When an O atom (bonded to 3 Ga; 3.17 Å from the defect) at an O vacancy (charge +2; the missing O was bonded to 2 In and 1 Ga; nearest metals Ga at 1.9 Å, In at 2.4 Å, In at 2.6 Å, Ga at 3.5 Å and Ga at 3.5 Å) in a-InGaZnO4 cooled at a rate of 270 × 10¹² K/s is calculated with LAK on r2SCAN geometries (remark: such values missed their lab check; a learned potential made the glass), the nuclear quadrupole coupling constant C_Q of ¹⁷O is 6.54 MHz.